Calculated properties

compound	space group	functional	remark	highest phonon wavenumber at q = 0 (without LO–TO splitting) [cm^-1]
tetragonal ordered In₀.₅Al₀.₅Sb	#115	MACE-MPA-0+D3(BJ) (machine-learned potential)	without LO-TO splitting	294